Computed values

Crystal  Space group  Method  Density [g/cm³]  Cohesive energy [eV/atom]
orthorhombic Ca2PbS3  Immm  r²SCAN  4.34  4.49